With rev-vdW-DF2, we obtain for Si2H6 adsorbed on θ-TaN(0001), with a full layer of NH in the places of the next N (coverage 1.12 per nm², intact) (remark: not checked against measurements; an idealized termination) an adsorption energy (negative if bound) of -0.29 eV.